DFT results

* HBO2 in Cc: r2SCAN bulk modulus 74 GPa
* Ba3Zn2Ga4 in Cmmm, spin-orbit: if heavy: anisotropic Eliashberg theory in r²SCAN anisotropic Eliashberg Tc with the r2SCAN functional (incl. SOC correction, if any) 2.3 K
* Re3H in R-3c: r2SCAN density ρ 20.30 g/cm³, energy relative to competing phases 25 meV per atom, cohesion energy 6.22 eV/atom, N(E_F) 0.42 per eV per atom
* HfZr7O12S4 in P222_1: r2SCAN net magnetization 0.0 μ_B/atom
* VF2 in Pa-3, temperature: 300: Boltzmann equation in PET-OMat, on a structure that the potential relaxed and DFT didn't phonon ⟨Γ/ω⟩ at room temperature (MLIP, BTE) 1.07 %, coherence (tunnelling) conductivity normalised to total κ_L at room temperature (BTE, MLIP force constants) 2.85 %, four-phonon scattering fraction for heat-carrying phonons at room temperature (BTE, MLIP) 7.9 %, mean free path above which phonons carry half of the heat at room temperature (Boltzmann transport, machine-learned potential) 22.9 nm
* Lu5YN4 in R-3m: r2SCAN atomic volume 17 Å3/atom
* 3R-CuCrO2, temperature: 300: Boltzmann equation in r²SCAN+U mean fractional linewidth ⟨Γ/ω⟩ at room temperature from the r2SCAN+U phonon Boltzmann equation 0.93 %, coherence fraction κ_C/κ_L at room temperature (r2SCAN+U, BTE) 0.22 %
* WO3 in Pcc2, temperature: 300: Boltzmann equation in r²SCAN κ_l,avg (300 K, phonon BTE, r2SCAN) 3.77 W m-1 K-1, 300 K lattice thermal conductivity (LTC) in the lowest-κ direction from r2SCAN Boltzmann transport calculations 2.41 W m-1 K-1, κ_L anisotropy (max/min) at room temperature from the r²SCAN phonon BTE 2.62, mean relative spectral width of the phonon modes at room temperature from Boltzmann transport theory at the r²SCAN level 2.54 %, off-diagonal fraction κ_OD/κ_L at room temperature (BTE, r2SCAN) 21.24 %
* BaYHfN3 in C2/c: HSEsol atomic volume 17 Å3/atom
* Lu2GeO5 in Pnnm: r²SCANh atomic volume 16 Å3/atom
* chalcopyrite InAlAs2: r²SCANh net magnetization 0.0 μ_B/atom
* TaV2O4F2 in P4_2/mnm: HSE06 calculated band gap E_g 0.4 eV